First-principles data

Q: What does DD-PBE0 on HSE06 geometries give for a Ni atom occupying a Zn lattice site (Ni_Zn) in wurtzite ZnO (charge +1, spin 3/2, about C3v symmetry, nucleus: Zn with 4 O at 1.96 to 2.03 Å, 3.22 Å from the atom with the most spin, mean of 3 alike) (remark: the isotropic part lacks core polarization)?
A: The isotropic hyperfine coupling constant of ⁶⁷Zn is -0.90 MHz and the b(⁶⁷Zn) (hyperfine convention A∥ = a + 2b) is 0.24 MHz.